{"compound": "CuZnS₂", "space_group": "R3m, No. 160", "method": "r2SCAN", "C_abs/V of a small sphere in water (400–700 nm) [μm²/μm³]": 8.6, "C_abs/V of a small sphere in water (700–1350 nm) [μm²/μm³]": 40}
{"compound": "FeNi₂Cu", "space_group": "P4/mmm, No. 123", "method": "r2SCAN", "C_abs/V of a small sphere in water (400–700 nm) [μm²/μm³]": 15, "C_abs/V of a small sphere in water (700–1350 nm) [μm²/μm³]": 4.6}
{"compound": "ordered Y₂Sn₀.₅Ge₀.₅Te", "space_group": "I4̄m2, No. 119", "method": "r2SCAN+rVV10", "C_abs/V of a small sphere in water (400–700 nm) [μm²/μm³]": 15, "C_abs/V of a small sphere in water (700–1350 nm) [μm²/μm³]": 6.1}
{"compound": "Sr₃ScIn₄", "space_group": "P4/mmm, No. 123", "method": "r2SCAN", "C_abs/V of a small sphere in water (400–700 nm) [μm²/μm³]": 25, "C_abs/V of a small sphere in water (700–1350 nm) [μm²/μm³]": 6.8}
{"compound": "Zn5GaAl2", "space_group": "Immm", "method": "r2SCAN", "C_abs/V of a small sphere in water (400–700 nm) [μm²/μm³]": 2.9, "C_abs/V of a small sphere in water (700–1350 nm) [μm²/μm³]": 0.98}
{"compound": "CdBiSb", "space_group": "P1̄, No. 2", "method": "r2SCAN+rVV10", "C_abs/V of a small sphere in water (400–700 nm) [μm²/μm³]": 10, "C_abs/V of a small sphere in water (700–1350 nm) [μm²/μm³]": 2.9}
{"compound": "Ge₅AsTe₄", "space_group": "I4/mmm, No. 139", "method": "r2SCAN+rVV10", "C_abs/V of a small sphere in water (400–700 nm) [μm²/μm³]": 6.2, "C_abs/V of a small sphere in water (700–1350 nm) [μm²/μm³]": 1.2}
{"compound": "Ag2AuAsSe4", "space_group": "I-4", "method": "r2SCAN+rVV10", "C_abs/V of a small sphere in water (400–700 nm) [μm²/μm³]": 10, "C_abs/V of a small sphere in water (700–1350 nm) [μm²/μm³]": 7.4}
{"compound": "RhIrZnSn", "space_group": "F-43m", "method": "r2SCAN", "C_abs/V of a small sphere in water (400–700 nm) [μm²/μm³]": 16, "C_abs/V of a small sphere in water (700–1350 nm) [μm²/μm³]": 7.3}
{"compound": "Cu₃Te₂", "space_group": "P4mm, No. 99", "method": "r2SCAN", "C_abs/V of a small sphere in water (400–700 nm) [μm²/μm³]": 9.4, "C_abs/V of a small sphere in water (700–1350 nm) [μm²/μm³]": 15}
{"compound": "ScHf₂Zr", "space_group": "Imm2, No. 44", "method": "r2SCAN", "C_abs/V of a small sphere in water (400–700 nm) [μm²/μm³]": 12, "C_abs/V of a small sphere in water (700–1350 nm) [μm²/μm³]": 5.2}
{"compound": "Mg2Ni2Zn", "space_group": "P4/mbm", "method": "r2SCAN", "C_abs/V of a small sphere in water (400–700 nm) [μm²/μm³]": 17, "C_abs/V of a small sphere in water (700–1350 nm) [μm²/μm³]": 5.4}
{"compound": "Sc₂Rh₃Si", "space_group": "R3̄m, No. 166", "method": "r2SCAN", "C_abs/V of a small sphere in water (400–700 nm) [μm²/μm³]": 14, "C_abs/V of a small sphere in water (700–1350 nm) [μm²/μm³]": 3.3}
{"compound": "TiPd5Au6", "space_group": "Cmmm", "method": "r2SCAN", "C_abs/V of a small sphere in water (400–700 nm) [μm²/μm³]": 14, "C_abs/V of a small sphere in water (700–1350 nm) [μm²/μm³]": 3.3}
{"compound": "ordered Mg₂.₅Zn₀.₅Sn₂", "space_group": "P4/mmm, No. 123", "method": "r2SCAN", "C_abs/V of a small sphere in water (400–700 nm) [μm²/μm³]": 10, "C_abs/V of a small sphere in water (700–1350 nm) [μm²/μm³]": 0.68}
{"compound": "BaIrIn₂", "space_group": "Cmcm, No. 63", "method": "r2SCAN", "C_abs/V of a small sphere in water (400–700 nm) [μm²/μm³]": 20, "C_abs/V of a small sphere in water (700–1350 nm) [μm²/μm³]": 6.2}